Computed values

tetragonal EuWON$_2$ (P4/mmm, tetragonal) by r2SCAN → density 10.16 g/cm³, cohesive energy 6.08 eV/atom, states at Fermi level 0.62 per eV per atom
orthorhombic Cs$_2$Rh$_3$Te$_4$ (Fmmm, orthorhombic) by PBE → density 5.85 g/cm³, energy above competing phases 83 meV/atom, cohesive energy 3.62 eV/atom, states at Fermi level 0.35 per eV per atom
orthorhombic EuRh$_2$Sb (Cmcm, orthorhombic) by r2SCAN → density 10.02 g/cm³, energy above competing phases 156 meV/atom, cohesive energy 4.47 eV/atom, states at Fermi level 0.92 per eV per atom
Fr2CdNiF6 (P63/mmc) by r²SCAN+U → density 6.97 g/cm³, energy above competing phases 7 meV/atom